crystal, system, functional, remark, E_seg relative to the middle of the film (negative means favorable) [eV per Ta]
a free-standing (110) film of 6 cation layers cut from rutile (P42/mnm) TiO2, "2×1 cell, bare, doped with 1 Ta for Ti and 1 N for O per 38 Å² cell, dopants in the second cation layer", one-shot HSE06 on r2SCAN+rVV10 orbitals and geometries, the same calculation in r2SCAN+rVV10 missed its lab check, -0.121